Formula	Space group	System	Functional	Remark	Result
amorphous InGaZnO4	-	O atom (bonded to 1 In, 1 Ga and 1 Zn; to 1 In, 1 Ga and 2 Zn without the defect; 3.89 Å from the defect) at an O vacancy holding one H (charge -1; as H on metal; the missing O was bonded to 1 In, 1 Ga and 2 Zn; nearest metals Zn at 1.9 Å, Zn at 2.1 Å, In at 2.7 Å, Ga at 2.7 Å and Zn at 3.1 Å)	DFT-r2SCAN	not checked against measurements; a learned potential made the glass; metals trap two of the electrons, and in HSE06 such forms are almost never as stable as charge +1; without the cell's charged background, about 0.2 eV higher per unit of positive charge; with the core hole its sign may differ	initial-state O 1s binding-energy shift (relative to its element's mean in the defect-free film) -0.52 eV; initial-state O 1s binding-energy shift (relative to the same atom without the defect) -0.39 eV
gas-phase reaction [TiEt4]2 → 2 TiEt4	-	-	ωB97M(2)//PBE0-D3(BJ)	not checked against measurements; the dimer is a loose pair	dissociation enthalpy at 298 K 19.2 kJ/mol
p(2×2)-O/Ir(111) (0.25 ML, fcc hollow)	-	O atom (in CHO; bonded to C, and to Ir of the surface) of reacted HCHO (split into CHO (on Ir and O) and H (on Ir)), coverage = 0.98/nm2	r2SCAN ΔSCF on r2SCAN+rVV10 geometries	other products may be lower	core-level O 1s binding energy (from the Fermi level, calibrated to one measured line) 531.44 eV
single Cu atom on freestanding pristine graphene	-	-	rev-vdW-DF2 on r2SCAN+rVV10 geometries	the same calculation in r2SCAN+rVV10 missed its lab check	binding energy (at its deepest site, against the free atom, positive if bound) 0.38 eV; energy relative to the free atom (at the transition state for passing through) 7.92 eV
bare Ru(0001) surface	-	reaction HfCp(NMe2)3 → C11H22HfN3* + H* (by C-H scission; HfCp(NMe2)3 = (cyclopentadienyl)tris(dimethylamido)hafnium) at a full inhibitor layer of iodoethane (bound by EtI → C2H4* + I* + ½ H2; 2.5 per nm²), less one molecule per cell,, 1.57 nm² surface unit cell	r2SCAN+rVV10	-	Bader charge of the reacting C atom at the transition state -0.31 e; Bader charge of the reacting H atom at the transition state -0.03 e
amorphous SiO2 with 4.1 OH per nm²	-	reaction O-H* + Mo(PhEt)2 → O-Mo(PhEt)(PhEt·H)* (Mo(PhEt)2 = bis(ethylbenzene)molybdenum) at a full inhibitor layer of acetic acid (bound by AcOH + OH* → C2H3O2* + H2O; 3.4 per nm²), less one molecule per cell,, 1.45 nm² cell	rev-vdW-DF2//r2SCAN+rVV10	not checked against measurements; a structure isn't fully relaxed; an unconfirmed saddle; one patch of a glass that a learned potential made; the slab has a lower form	activation barrier (from the adsorbed state) 1.97 eV
loss of OH from gas-phase TiF2(OH)⁺ to form TiF2⁺	-	-	ωB97M-V//ωB97X-D3(BJ)	not checked against measurements	dissociation energy at 0 K 4.25 eV
monoclinic HfO2	P21/c	N on O's site next to a vacancy of O, charge +3, on the O site with 3 Hf at 2.04 to 2.14 Å, atom: Hf with 5 O at 2.06 to 2.16 Å and 1 N at 2.15 Å, 2.2 Å from the defect	HSE06 ΔSCF on r2SCAN geometries	such values missed their lab check, which had only other elements; the frozen core may make Hf's shifts 10 to 20% too large	core-level Hf 4f binding-energy shift (relative to the perfect crystal) 0.51 eV
gas-phase ligand-exchange reaction ZrCl4 + SiH2I2 → ZrCl3I + SiH2ClI	-	-	PBE0-D3(BJ)//ωB97X-D3(BJ)	not checked against measurements	activation enthalpy at 298 K (from separated reactants, singlet path) 68.8 kJ/mol
clean GaAs(111)B-2×2	-	neutral Zn atom on Ga's site, 1.66 nm² cell	r2SCAN+rVV10	this method missed its lab check; may include the trapping of the dopant's carrier	segregation energy from the sixth atomic layer to the second atomic layer (negative if favourable) 0.12 eV; segregation energy from the sixth atomic layer to the fourth atomic layer (negative if favourable) -0.01 eV
a-In-Ga-O (cation ratio In:Ga = 1:5)	-	In atom (bonded to 5 O; 3.99 Å from the defect) at an O vacancy (charge +2; the missing O was bonded to 4 Ga; nearest metals Ga at 2.2 Å, Ga at 2.2 Å, Ga at 2.5 Å, Ga at 2.7 Å and Ga at 3.5 Å)	DFT-r2SCAN	such values missed their lab check, which had only other elements; a learned potential made the glass	quadrupole coupling C_Q of ¹¹⁵In 394 MHz; field-gradient asymmetry η 0.70
pristine Au(111)	-	ordered monolayer of the thiol C12H10S (R-SH → RS* + ½ H2, R = biphenyl-4-yl)	optB88-vdW on rev-vdW-DF2 geometries	not checked against measurements; without the metal adatoms that real thiolates bind; without the herringbone reconstruction; a small difference, which magnifies errors	reaction energy per added molecule (on going from 3.43 to 3.92 per nm², negative if favourable) -0.6 eV; reaction energy per added molecule (on going from 3.92 to 4.58 per nm², negative if favourable) -0.7 eV
Si•(O₂Si) dangling bond near the Si(110)/SiO2 boundary	-	1.4 Å into the amorphous SiO2 from interface 1, total charge 0, reaction: Si-H → bare Si + H on a nearby anion	DFT-r2SCAN	one path at one site in one model; the same calculation in HSE06 missed its lab check	forward barrier 3.41 eV; reverse barrier 0.82 eV; reaction energy (final less initial state) 2.58 eV
As dangling bond (backed by three Ga) with added H near the interface of HfO2 on GaAs(110)	-	depth 0.9 Å in GaAs from interface 1, upper GaAs(110)/HfO2 interface	DFT-HSE06	one site in one model; shallow levels aren't counted; a lower structure may be missing	stable charge across the gap of GaAs 0.00 e
Al2O3	-	recoiling O atom, corundum structure, bonded to 4 Al, 190-atom cell at 0 K, kicked along [-0.77 -0.23 1 0.05], 53° from pointing at a bonded neighbour, on a line that passes 0.6 Å from the O atom 2.5 Å ahead	r2SCAN molecular dynamics	this method missed its lab check in oxides; from the kinematics of one head-on collision with a free atom	minimum Xe ion energy to give the threshold recoil (for any lasting damage) 61.2 eV; minimum electron energy to give the threshold recoil (for any lasting damage) 151 keV
reaction MoHO2I* + H* → MoO2I* + H2* on the Mo(110) surface	-	-	harmonic transition-state theory on optB88-vdW//rev-vdW-DF2	the same calculation in rev-vdW-DF2 missed its lab check on barriers; a bond is so stretched that an adsorbate may be little more than its pieces; only an estimate, as no saddle converged	log10 of the backward rate constant in s⁻¹ (300 °C, per site at unit coverages) 9.3